DFT results

Within PET-OMat-S (machine-learned potential), the (112̄0) surface of In₂GaAlN₄ (P3m1) (film thickness 5.1 Å) is found to have a surface energy per unit area of 1.4 J/m2.